First-principles data

[DFT-PBEsol] Si₃N₄(0001) (β phase, clean surface), band of the N-C stretch of CH3 bonded to N (mixed with the rock of CH3 bonded to C; the higher in wavenumber of 2 such; one mode per cell) at the reacting site after the step Hf(NEtMe)4 → Hf(NEtMe)3* + NEtMe*, lateral cell size 1.5 nm² (remark: such values missed their lab check in r2SCAN+rVV10; the product may have lower forms): vibrational frequency in the harmonic approximation = 1016 1/cm